Calculated properties

crystal	system	theory	remark	E_f (vs. CH4(g), H2(g)) [eV]	ΔΔE_ads vs. clean surface (positive = weaker binding) [eV]
cyclo[CH2CHCHCHCHCH] coadsorbed with 11.8 preadsorbed O atoms per nm² on Ru(10-15)	1.35 nm² cell	rev-vdW-DF2	this method missed its lab check on clean surfaces; an adsorbed state may be short-lived; the search may have missed a lower arrangement of the layer	5.93	2.20